Simulation summary

| Formula | Symmetry | Case | Functional | CIELAB chroma C*ab | Flat-surface absorptance averaged over the solar spectrum [%] | Visible light transmission (VLT) at 10 nm film thickness [%] | Width of the photon-energy interval showing hyperbolic behaviour [eV] | Difference in %R between polarizations (λ = 633 nm) [points] |
|---|---|---|---|---|---|---|---|---|
| BaGeSiH | P4/nmm | wavelength: 633, thickness: 10 | DFT-r2SCAN | 6 | 52 | 50 | 0.40 | 15 |